{"formula": "surface obtained by adsorbing 0.8 HCl per nm² on bare a-HfO₂", "case": "1.20 nm² cell", "xc": "r²SCAN+rVV10", "remark": "from a provisional projection; one patch of a glass that a learned potential made", "mean ICOHP for Cl-Hf pairs where the added Cl binds to 1 Hf [eV]": -5.40, "mean chlorine–hafnium bond order (ICOBI) for added chlorine bound to 1 Hf": 0.90}